| Formula | Symmetry | Case | Theory | Result |
|---|---|---|---|---|
| LaAlTa2O8 | Cm | - | r²SCAN+D3(BJ) | ΔEf -3.27 eV atom⁻¹ |
| U2PN2 | P-3m1 | (10-11) surface, 8.7 Å film | DFT (PBEsol) | DOS spin polarization near EF 65.97 % |